Calculated properties

Crystal, Case, Theory, Remark, Stable charge across the gap of amorphous InGaZnO4 [e]
interstitial In near the interface of amorphous SiO2 on amorphous InGaZnO4 (model 2), "5.1 Å into the amorphous InGaZnO4 from interface 1, bonded to 5 O at charge +3", r2SCAN meta-GGA, one site in one model; shallow levels aren't counted; includes a wider rearrangement of the stack; the defect moves or rebonds away from this site, 3
La on Al's site near the interface of amorphous Al2O3 on amorphous InGaZnO4, "0.7 Å into the amorphous InGaZnO4 from interface 2, at a site bonded to 4 O", TASK, one site in one model; shallow levels aren't counted; includes a wider rearrangement of the stack, 0.00